chd adsorbed on Ru(0001) precovered with 5.9 Cl per nm² (1.02 nm² cell, chd: 1,3-cyclohexadiene) was studied in rev-vdW-DF2 (remark: this method missed its lab check on clean surfaces), where its surface binding energy of the adsorbate, Eb (negative if bound) equals -1.17 eV and its shift in adsorption energy vs. the clean surface (positive if weaker) equals 1.30 eV. Within HSE06 on r2SCAN geometries, interstitial N at the Si core of the vacancy-type Frank partial dislocation in carborundum (space group P6₃mc, #186) (4H polytype, b = 1/4[0001], ξ along ⟨11-20⟩, faulted (0001) plane, lowest-energy core among those searched, 12.3 Å line length per defect) (remark: not checked against measurements) is found to have a 0/-1 charge-state transition energy in the bulk crystal, away from the dislocation, referenced to the bulk valence band edge of 2.03 eV. Within HSE06, a complex of a Si vacancy and a substitutional Ga impurity in diamond cubic elemental silicon (space group Fd3̄m, #227) (most stable configuration of each charge state) is found to have a (+/0) level relative to the valence band maximum of 0.27 eV, a pressure coefficient of ε(+1/0) − EV of -30 meV/GPa and a d[EC − ε(+1/0)]/dP of 12 meV/GPa. substitutional Pd at the Al site 2.2 Å below the Al/Ir-terminated IrAl(110) surface was studied in rev-vdW-DF2 (remark: this method missed its lab check on pure metals), where its formation energy of substitutional Pd on the Al site (referenced to the elemental solids) equals 2.97 eV and its segregation energy ΔE_seg referenced to a like site 4.4 Å beneath the surface (negative values favour this site) equals -0.09 eV. Within r²SCAN, a Ga atom (bonded to 4 O; 3.64 Å from the defect) at an O vacancy (charge 0; the missing O was bonded to 1 In and 2 Ga; nearest metals Ga at 1.2 Å, In at 2.2 Å, Ga at 2.6 Å, Ga at 2.8 Å and Ga at 3.5 Å) in amorphous InGaO_x (In/Ga = 1/2) (remark: such values missed their lab check; a learned potential made the glass) is found to have a ⁷¹Ga quadrupolar coupling constant C_Q of -20.7 MHz and an electric field gradient asymmetry parameter of 0.55. Within PBEsol, F diffusion along the Σ19 (116)[1-10] symmetric tilt grain boundary in bcc W (remark: the same calculation in r2SCAN missed its lab check) is found to have an excess energy of F on a substitutional site over the most favorable F configuration there of 0.88 eV, a relative energy of the substitutional F–vacancy pair on W sites, referenced to the most stable F state there of 0.84 eV and an energy penalty for interstitial occupancy by F relative to its most stable state there of 0.00 eV. Within HSE06 ΔSCF on r2SCAN geometries, an O atom (of a hydroxyl; neighbours Ga at 1.88 Å (which has 4 O), Ga at 1.90 Å (4 O); H at 1.003 Å; 1.0 Å from the defect) at interstitial H (charge +1; as a hydroxyl; nearest metals Ga at 2.4 Å, Ga at 2.5 Å, Zn at 2.8 Å, Zn at 2.8 Å and Ga at 3.0 Å) in amorphous Ga-Zn oxide (Ga:Zn = 1:1) (remark: a learned potential made the glass; without the cell's charged background, about 0.2 eV higher per unit of positive charge) is found to have an O 1s core-level shift (CLS) from the mean O binding energy in the pristine film of 2.26 eV. the gas-phase reaction [Ti(CF3)4]2 → 2 Ti(CF3)4 was studied in a collision-limit estimate on r2SCAN-D4//PBE0-D3(BJ) (remark: not checked against measurements; the functionals disagree widely; a species has a lower, rearranged form), where its log10 of the upper limit to the high-pressure-limit rate constant (s⁻¹) at 200 °C equals 1.1, its log10 of the upper limit to the high-pressure-limit rate constant (s⁻¹) at 300 °C equals 4.6 and its log10 of the upper limit to the high-pressure-limit rate constant (s⁻¹) at 400 °C equals 7.0. The band of the Si-O stretch of OH bonded to Si (mixed with the bend of OH bonded to Si; motion of the slab's own bonds; the higher in wavenumber of 2 such; 2 modes per cell) at the reacting site before the step O-H* + Hf(MeCp)2Me(OMe) → O-Hf(MeCp)2Me* + MeOH on low-cristobalite SiO₂(101) (single-silanol coverage: 4.9 nm⁻²) (A_cell = 1.6 nm²) was studied in r2SCAN+rVV10 (remark: not checked against measurements), where its out-of-plane IR intensity per cell equals 12 km/mol. Within r²SCAN, cleavage fracture on (112̄0) planes in molybdenum monocarbide (space group P6̄m2, #187) (structure type: WC) (remark: this method missed its lab check; leaves out plastic flow and lattice trapping) is found to have a Griffith K_Ic for the least tough crack-front direction of 2.03 MPa m^0.5 and a Griffith fracture toughness K_Ic (max. over crack front orientations) of 2.15 MPa m^0.5. Al on Hf's site next to W on Hf's site in monoclinic HfO2 (space group P21/c) (charge -2, spin 3/2, about C1 symmetry, nucleus: Hf with 7 O at 1.99 to 2.29 Å, 3.83 Å from the atom with the most spin) was studied in DD-PBE0 on HSE06 geometries (remark: hardly checked against measurements for such a metal; the isotropic part lacks core polarization), where its A_iso(¹⁷⁷Hf) equals 5.77 MHz and its ¹⁷⁷Hf anisotropic hyperfine parameter b (A∥ = a + 2b) equals -0.36 MHz. The etch step *AlF + HF(g) → *AlF-F + H (on 1 O), where F is shared with Al and Al (HF splitting its H-F bond) on fluorinated α-Al₂O₃(11̄02) slab with a terminal F density of 8.2 nm⁻² and a bridging F density of 8.2 nm⁻² (at a site with one Al that starts bonded to O at 1.83, O at 1.85, O at 1.88, O at 1.94, O at 2.00 and F at 1.93 Å, 1.22 nm² cell) was studied in r2SCAN+rVV10 (remark: not checked against measurements; other bonds change too; the surface is metastable, as it has a lower form), where its energy of reaction (infinitely separated reactants to product) equals 0.40 eV. Within B3LYP-D4/C-PCM with 12 explicit outer waters, [Pt(C₅H₇O₂)(OH)(H₂O)]⁰(aq) (square planar, singlet, ligand bound by 2 carbonyl O; ligand, in any protonation state: acetylacetonate) is found to have a mean bond length from Pt to the ligand's carbonyl O of 2.006 angstrom, a mean Pt–O(hydroxo) distance of 2.011 angstrom, an average Pt–Ow bond distance of 2.070 angstrom, a number of hydrogen bonds accepted from the solute by outer-shell water molecules of 3 and a count of accepted hydrogen bonds from outer-sphere water of 5. the first reaction intermediate formed when the HF₂⁻ ion cleaves the Al-N bond of Al(OH)F(H₂O)-NHAl(OH)₂(H₂O) (a model cluster for AlN) in aqueous solution (3 further explicit waters, etchant at 1 mol/L, a path on which the metal first binds the new group; at this point: with the bond whole and a new group other than water on the metal) was studied in ωB97M-V/SMD//B3LYP-D4, where its Al-N WBO (bond to leaving group) equals 0.40, its net atomic charge of the aluminum centre from intrinsic atomic orbitals equals 1.50 e and its IAO charge q(N) of the leaving atom equals -1.04 e. O vacancy with 2 added F atoms near the amorphous HfO₂/amorphous Al₂O₃ interface (0.1 Å into the a-Al₂O₃ from interface 1) was studied in HSE06 (remark: one site in one model; its depth differs with its charge; this method missed its lab check), where its 17O isotropic hyperfine interaction at the main spin-bearing atom, charge state +1 equals -43.5 MHz. Within r2SCAN+rVV10//rev-vdW-DF2, the reaction Pt(Cp)* + H* → Pt* + CpH* on Pt(111) (remark: this method puts whole depositions too far uphill) is found to have an energy of reaction with all species adsorbed separately of 0.11 eV.